Within TASK, Na3NbSe4 in I-43m is found to have a hole mass (harmonic mean over directions) of 0.757 m_e. Within GGA-PBEsol, the orthorhombic NiDy2BaO5 (100) surface in #71 (3.7 Å film) is found to have a density of states within about 0.2 eV of the Fermi level of 1.505 states/eV per atom, a spin polarisation near the Fermi level of -100 % and a largest spin moment on one atom of 4.787 μB.